{"compound": "hexagonal N3NbTa2", "space_group": "P-6, #174", "system": "neutral Nb vacancy, 36-site supercell, all Δμ = 0 relative to the elemental phases", "method": "PET-OMat-S (machine-learned potential)", "formation energy [eV]": 2.9}
{"compound": "orthorhombic MoNb2Se8W", "space_group": "Pmm2, #25", "system": "neutral Nb vacancy (site 2 of 2), 24-site supercell, all Δμ = 0 relative to the elemental phases", "method": "r2SCAN+D3(BJ)", "remark": "doubtful: the cells may differ in a second way, such as a distortion that only some of them made, so their differences needn't come from the stated change", "formation energy [eV]": 5.6}
{"compound": "orthorhombic MoNbSe8W2", "space_group": "Pmm2, #25", "system": "neutral Se vacancy (next to 2 Nb and 1 W), 24-site supercell, all Δμ = 0 relative to the elemental phases", "method": "PET-OMat-S (machine-learned potential)", "remark": "doubtful: it includes the strain energy of another functional's geometry", "formation energy [eV]": 2.6}
{"compound": "wurtzite CdSe", "space_group": "P63mc", "system": "neutral Se vacancy, 36-atom cell, Cd-rich", "method": "PBE+D3", "remark": "doubtful: it includes the strain energy of another functional's geometry", "formation energy [eV]": 1.2}
{"compound": "MgZnO2", "space_group": "P3m1", "system": "neutral O vacancy (next to 1 Mg and 3 Zn), under -4.5% of biaxial strain in the (0001) plane, 36-atom cell, from the pure elements", "method": "PBEsol", "formation energy [eV]": 3.9}
{"compound": "orthorhombic C4Hf7N4Zr", "space_group": "Fmm2, #42", "system": "neutral Hf vacancy (site 4 of 5), 32-site supercell, all Δμ = 0 relative to the elemental phases", "method": "PBE", "remark": "doubtful: it includes the strain energy of another functional's geometry", "formation energy [eV]": 5.0}
{"compound": "monoclinic Ge5N8Sn", "space_group": "Pm, #6", "system": "neutral N vacancy (site 7 of 8), 28-site supercell, all Δμ = 0 relative to the elemental phases", "method": "MACE-MPA-0 (machine-learned potential)", "formation energy [eV]": 1.8}
{"compound": "orthorhombic IrO4Ti", "space_group": "Cmmm, #65", "system": "neutral H in an interstitial position, 24-site supercell, all Δμ = 0 relative to the elemental phases", "method": "PBEsol", "formation energy [eV]": -0.5}
{"compound": "rhombohedral Pt3S2Se4", "space_group": "R3, #146", "system": "neutral S vacancy (site 2 of 2), 36-site supercell, all Δμ = 0 relative to the elemental phases", "method": "MACE-MPA-0 (machine-learned potential)", "remark": "doubtful: it includes the strain energy of another functional's geometry", "formation energy [eV]": 1.1}
{"compound": "orthorhombic CHf4N3", "space_group": "Cmmm, #65", "system": "neutral C vacancy, 32-site supercell, all Δμ = 0 relative to the elemental phases", "method": "PBEsol", "formation energy [eV]": 2.2}
{"compound": "Mg2Si", "space_group": "Fm-3m", "system": "neutral Li interstitial, 24-atom cell, Si-rich", "method": "PBEsol", "formation energy [eV]": -0.1}
{"compound": "MgZn2O3", "space_group": "P2/m", "system": "neutral H interstitial, 48-atom cell, from the pure elements", "method": "PET-OMat-S (machine-learned potential)", "formation energy [eV]": 1.6}
{"compound": "orthorhombic Nb2S3Te", "space_group": "Pmn2_1, #31", "system": "neutral Nb vacancy (5-fold site), 24-site supercell, all Δμ = 0 relative to the elemental phases", "method": "vdW-DF-cx", "remark": "doubtful: it includes the strain energy of another functional's geometry", "formation energy [eV]": 4.3}
{"compound": "cubic magnesium germanide", "system": "neutral Mg vacancy, 24-atom simulation cell, Mg-rich chemical potentials", "method": "PBE", "remark": "doubtful: it includes the strain energy of another functional's geometry", "formation energy [eV]": 1.5}
{"compound": "IrCuAl4", "space_group": "I422", "system": "neutral O interstitial, 24-atom cell, from the pure elements", "method": "PBEsol", "formation energy [eV]": -4.1}
{"compound": "orthorhombic Al2Ru", "space_group": "Fddd, #70", "system": "neutral Li in an interstitial position, 24-atom simulation cell, Al-rich chemical potentials", "method": "WC", "remark": "doubtful: it includes the strain energy of another functional's geometry", "formation energy [eV]": 4.6}